formula & system & theory & remark & result \\
\hline
Si dangling bond backed by two Si and one O near the SiO$_{2}$/Si$_{0.75}$Ge$_{0.25}$(001) interface, with the Si$_{0.75}$Ge$_{0.25}$ strained to Si & 0.8 Å deep in Si$_{0.75}$Ge$_{0.25}$, measured from interface 2 & HSE06 & one site in one model; one charge is only metastable; this method failed its lab check on Si and SiC & E$_{T}$,vert(-1→0) − E$_{V}$(Si$_{0.75}$Ge$_{0.25}$) 0.66 eV; Franck-Condon shift in the final state of the -1 → 0 charge transition 0.39 eV; total mass-weighted displacement, 0/-1 6.1 amu^½ Å \\
V_Ge near the interface of Si$_{0.75}$Ge$_{0.25}$ grown pseudomorphically on Si(001) & 0.7 Å inside the Si$_{0.75}$Ge$_{0.25}$ layer from interface no. 1, 4-fold Si coordination & HSE06 & one site in one model; one charge is only metastable; a nearby site is lower; a lower state of another sort isn't counted; this method missed its lab check & E$_{T}$,vert(+1→0) − E$_{V}$(Si$_{0.75}$Ge$_{0.25}$) 0.02 eV; Franck-Condon shift in the final state of the +1 → 0 charge transition 0.19 eV; total mass-weighted displacement, +1/0 4.9 amu^½ Å \\